compound; case; theory; remark; result
V_Ge near the interface of HfO2 over SiO2 on Si0.75Ge0.25(001) biaxially strained to Si; 7.3 Å into the Si0.75Ge0.25 from interface 4, the lower (001) face of Si0.75Ge0.25 against SiO2, at a site bonded to 1 Ge + 3 Si, Fermi level at the VBM of Si0.75Ge0.25, against Ge; r²SCAN; "one site in one model; the defect moves or rebonds away from this site; not converged with the cell's size; not checked against measurements"; "defect formation energy in charge state -1 3.36 eV; defect formation energy in charge state -2 3.74 eV"
adsorbed N atom on Cl-precovered Ru(0001), Cl precoverage 5.9 × 10¹⁴ cm⁻²; 1.02 nm² cell; rev-vdW-DF2; this method missed its lab check on clean surfaces; "formation energy relative to NH3(g) and H2(g) 0.18 eV; change in adsorbate binding energy from the clean surface (positive = weakened, negative = strengthened) 0.55 eV"
CH3CH2CH2* on Si-terminated ZrSi2(021) (c < a < b); -; r2SCAN+rVV10//rev-vdW-DF2; the same calculation in rev-vdW-DF2 missed its lab check; formation energy relative to CH4(g) and H2(g) 0.93 eV
substitutional C on the Si site near the interface of SiO2 on the polar faces of 4H-SiC, model 3; 1.6 Å into the 4H-SiC from interface 2, the C face, (000-1), of 4H-SiC against SiO2, at a site bonded to 4 C, Fermi level at the VBM of 4H-SiC, against graphite and Si; HISS; "one site in one model; not checked against measurements"; "defect formation energy in charge state +2 1.20 eV; defect formation energy in charge state +1 1.60 eV; defect formation energy in charge state 0 1.86 eV; defect formation energy in charge state -1 6.10 eV"
C2H5 adsorbed on Mo(110) already carrying 8.9 Cl adatoms per square nanometre; 1.12 nm² cell; optB88-vdW//rev-vdW-DF2; the same calculation in rev-vdW-DF2 missed its lab check on clean surfaces; "formation energy relative to CH4(g) and H2(g) 2.15 eV; change in adsorbate binding energy from the clean surface (positive = weakened, negative = strengthened) 1.66 eV"
a Si vacancy near the interface of pseudomorphic Ge on Si(001); 2.1 Å into the Si from interface 1, at a site bonded to 4 Si, Fermi level at the VBM of Ge, against Si; HSE06; "one site in one model; a nearby site is lower; a lower state of another sort isn't counted; not checked against measurements"; defect formation energy in charge state 0 3.95 eV
ZrHCp2Cl adsorbed on Al-terminated D023-ZrAl3(110); -; r2SCAN+rVV10//rev-vdW-DF2; "the same calculation in rev-vdW-DF2 missed its lab check; some starts fell apart, so it may be short-lived"; energy of formation from Zr(s), CH4(g), HCl(g) and H2(g) 7.44 eV
CH3C(C)O/Pt(111); -; optB88-vdW//rev-vdW-DF2; the same calculation in rev-vdW-DF2 missed its lab check; formation energy relative to CH4(g), H2O(g) and H2(g) 2.99 eV